Computed values

| compound | symmetry | functional | result |
|---|---|---|---|
| tetragonal ZnCoCa2N | P4/mmm | r²SCAN | electrons per atom (filled shells, Co 3d) 7.7; band centre from the Fermi level (filled shells, Co 3d) -2.40 eV; electrons per atom (filled shells, Zn 3d) 10; band centre from the Fermi level (filled shells, Zn 3d) -7.49 eV; electrons per atom (filled shells, N 2p) 4.5; band centre from the Fermi level (filled shells, N 2p) -4.47 eV |
| monoclinic Ni4ZrHf2As4 | Pm | r²SCAN | electrons per atom (filled shells, Hf 5d) 3.2; band centre from the Fermi level (filled shells, Hf 5d) -3.33 eV; electrons per atom (filled shells, Zr 4d) 3.2; band centre from the Fermi level (filled shells, Zr 4d) -3.09 eV; electrons per atom (filled shells, Ni 3d) 8.9; band centre from the Fermi level (filled shells, Ni 3d) -2.30 eV |
| tetragonal OsCs3Cl7 | P4/mbm | r2SCAN+rVV10 | electrons per atom (filled shells, Cs 5p) 6.0; band centre from the valence band top (filled shells, Cs 5p) -7.44 eV; electrons per atom (filled shells, Os 5d) 6.0; band centre from the valence band top (filled shells, Os 5d) -3.54 eV; electrons per atom (filled shells, Cl 3p) 5.5; band centre from the valence band top (filled shells, Cl 3p) -2.90 eV |
| rhombohedral Ag3Cs3As2 | R-3m | r2SCAN+rVV10 | electrons per atom (filled shells, As 4p) 4.4; band centre from the valence band top (filled shells, As 4p) -1.16 eV |
| triclinic AuAg5Te6 | P-1 | r2SCAN+rVV10 | electrons per atom (filled shells, Ag 4d) 9.8; band centre from the Fermi level (filled shells, Ag 4d) -4.53 eV; electrons per atom (filled shells, Au 5d) 9.6; band centre from the Fermi level (filled shells, Au 5d) -4.70 eV; electrons per atom (filled shells, Te 5s) 1.9; band centre from the Fermi level (filled shells, Te 5s) -11.48 eV |
| rhombohedral Co8FeHf3 | R3m | r²SCAN | electrons per atom (filled shells, Hf 5d) 3.3; band centre from the Fermi level (filled shells, Hf 5d) -2.85 eV; electrons per atom (filled shells, Fe 3d) 6.6; band centre from the Fermi level (filled shells, Fe 3d) -3.29 eV; electrons per atom (filled shells, Co 3d) 7.8; band centre from the Fermi level (filled shells, Co 3d) -2.65 eV |
| tetragonal PaHg2Cl5 | I4/mmm | r2SCAN+rVV10 | electrons per atom (filled shells, Hg 5d) 10; band centre from the Fermi level (filled shells, Hg 5d) -6.50 eV; electrons per atom (filled shells, Pa 6d) 2.3; electrons per atom (filled shells, Pa 5f) 1.7; band centre from the Fermi level (filled shells, Pa 5f) -2.48 eV; electrons per atom (filled shells, Cl 3p) 5.3 |
| triclinic C12H6O4·2H2O | P-1 | r2SCAN+rVV10 | electrons per atom (filled shells, C 2p) 2.6; band centre from the valence band top (filled shells, C 2p) -4.37 eV; electrons per atom (filled shells, H 1s) 0.5; band centre from the valence band top (filled shells, H 1s) -6.35 eV; electrons per atom (filled shells, O 2p) 4.7; band centre from the valence band top (filled shells, O 2p) -3.90 eV |
| tetragonal Au2Pt5Hf | I4/mmm | r²SCAN | electrons per atom (filled shells, Hf 5d) 2.8; band centre from the Fermi level (filled shells, Hf 5d) -3.90 eV; electrons per atom (filled shells, Pt 5d) 9.0; band centre from the Fermi level (filled shells, Pt 5d) -3.31 eV; electrons per atom (filled shells, Au 5d) 9.7; band centre from the Fermi level (filled shells, Au 5d) -4.31 eV |
| monoclinic SnWO4 (tin(II) tungstate) | P2/c | r²SCAN | electrons per atom (filled shells, Sn 5s) 1.7; band centre from the valence band top (filled shells, Sn 5s) -3.87 eV; electrons per atom (filled shells, Sn 5p) 0.9; band centre from the valence band top (filled shells, Sn 5p) -3.88 eV; electrons per atom (filled shells, W 5d) 3.1; band centre from the valence band top (filled shells, W 5d) -5.40 eV |
| monoclinic CdBiI | P21/m | r2SCAN+rVV10 | electrons per atom (filled shells, I 5p) 5.6; band centre from the valence band top (filled shells, I 5p) -3.39 eV |
| SrRhPdSi2 | I-4m2 | r²SCAN | electrons per atom (filled shells, Rh 4d) 8.5; band centre from the Fermi level (filled shells, Rh 4d) -3.08 eV; electrons per atom (filled shells, Pd 4d) 9.3; band centre from the Fermi level (filled shells, Pd 4d) -4.22 eV; electrons per atom (filled shells, Si 3p) 3.0; band centre from the Fermi level (filled shells, Si 3p) -3.46 eV |